Crystal	Space group	Theory	Remark	DFT-r2SCAN reaction barrier for H₂O dissociation starting from the free molecule and clean surface [eV]
Y₂Cu₂Zn(011) surface	Immm, orthorhombic	r2SCAN meta-GGA	on (011), with the saddle 0.77 eV below the gas	0.00